First-principles data

* rhombohedral Sb₄TeSe₅ [R3̄m]: r²SCAN+rVV10 computed least direct gap 0.28 eV
* hexagonal Ta₄SiC₃(101̄2) surface [P6₃/mmc]: DFT-r2SCAN surface energy 2.29 J/m²
* monoclinic LiAgHgGeS₄ [Pc]: DFT-r2SCAN density 4.81 g/cm³, energy above competing phases -3 meV/atom, cohesive energy 3.16 eV/atom
* trigonal MgBe₂P₂ [P3̄m1]: DFT-r2SCAN volume 14.3 Å³ per atom